DFT results

With r²SCAN, we obtain for Al4Co5Mn in P4/mmm an unscreened Drude ħω_p of 3.28 eV, a minimum unscreened plasma energy over polarizations of 2.51 eV, a lowest bulk plasmon energy of 18.51 eV, an αs (opaque sample) of 48 %, a T_lum (film thickness 10 nm) of 31 % and a hyperbolic bandwidth of 0.00 eV. Calculations on Al2Ag7Mg2 in Imm2 with r²SCAN yield an unscreened Drude ħω_p of 5.75 eV, a minimum unscreened plasma energy over polarizations of 4.44 eV, a plasmonic figure of merit −ε′/ε″ at 633 nm of 0.60, an αs (opaque sample) of 27 %, a T_lum (film thickness 10 nm) of 19 % and a hyperbolic bandwidth of 0.00 eV.